Calculated properties

compound  symmetry  system  functional  result
MgSnF6  P4/mmm  P4/mmm order with 67% unlike pairs  HSE06 hybrid DFT  calculated band gap 5.32 eV
TaWFe4  No. 164  -  r2SCAN meta-GGA  energy of formation 0.03 eV/atom